crystal  space group  system  theory  remark  surface energy [J/m²]
(100)-oriented ZrCo2Si2 surface  I4/mmm, #139  slab thickness = 5.6 Å  GGA-PBE  doubtful: it includes the strain energy of another functional's geometry  2.58
Hg2SSe  Cm  (010) surface, 6.4 Å film  GGA-PBE  doubtful: it includes the strain energy of another functional's geometry  0.18
(110)-oriented B2 AuLu surface  -  slab thickness = 9.8 Å  LDA (VWN)  doubtful: it includes the strain energy of another functional's geometry  1.28
(001)-oriented C11b Ni2Ta surface  -  slab thickness = 15.6 Å  PET-OMat-S (machine-learned potential)  -  2.40
(001)-oriented MoW2 surface  Fmmm, #69  slab thickness = 20.2 Å  GGA-PBE  -  3.16
TaNbAsP  Imm2  (010) surface, 3.4 Å film  PET-MAD-S 1.6 (machine-learned potential)  -  1.93
(110)-oriented Ni2CoMnB2 surface  Fmm2, #42  slab thickness = 7.2 Å  MACE-MPA-0 (machine-learned potential)  -  2.54
(11-20)-oriented ScGa2InN4 surface  P3m1, #156  slab thickness = 8.4 Å  PET-OMAD-S (machine-learned potential)  -  1.38
(110)-oriented ordered Sc0.5In0.5N surface  P4/mmm, #123  slab thickness = 9.1 Å  GGA-PBEsol  -  1.04
(10-10)-oriented Os2Hf surface  P63/mmc, #194  slab thickness = 13.5 Å  r²SCAN  doubtful: it includes the strain energy of another functional's geometry  3.04
BAlP2  R3m  (11-20) surface, 3.5 Å film  MACE-MPA-0 (machine-learned potential)  -  0.46
(110)-oriented NiPtSi2 surface  P4mm, #99  slab thickness = 4.6 Å  vdW-DF2  doubtful: it includes the strain energy of another functional's geometry  0.31
(100)-oriented ordered Hf0.5Ti0.5O2 surface  P-421m, #113  slab thickness = 7.1 Å  GGA-PBE  -  0.93
(11-20)-oriented InZnScO4 surface  R3m, #160  slab thickness = 3.4 Å  DFT-LDA  doubtful: it includes the strain energy of another functional's geometry  1.07
L12 MnPt3  Pm-3m  (111) surface, 9.1 Å film  LDA (VWN)  doubtful: it includes the strain energy of another functional's geometry  2.22
(111)-oriented L12 PtFe3 surface  -  slab thickness = 8.5 Å  GGA-PBEsol  -  2.25
HfZrSi2  Pmn21  (100) surface, 5.6 Å film  PET-OMAD-S (machine-learned potential)  -  1.97
(11-20)-oriented CuPt-ordered In0.5Ga0.5Sb surface  R3m, #160  slab thickness = 8.9 Å  GGA-PBE  doubtful: it includes the strain energy of another functional's geometry  0.34
RuFe2  Fmmm  (001) surface, 18.7 Å film  SevenNet-0 (machine-learned potential)  -  1.99
WMoN  I-4m2  (100) surface, 4.2 Å film  r²SCAN  -  1.96
(11-20)-oriented BeZrSi surface  P63/mmc, #194  slab thickness = 7.4 Å  WC  doubtful: it includes the strain energy of another functional's geometry  2.51
(100)-oriented MoTi surface  Cmmm, #65  slab thickness = 4.7 Å  r²SCAN  doubtful: it includes the strain energy of another functional's geometry  2.60
(010)-oriented AuLiAsCl surface  Pmmn, #59  slab thickness = 11.9 Å  GGA-PBEsol  -  0.49
vacancy-ordered double perovskite caesium hexachloromolybdate(IV)  Fm-3m, #225  (111) face, slab thickness = 18.4 Å  GGA-PBE  -  0.06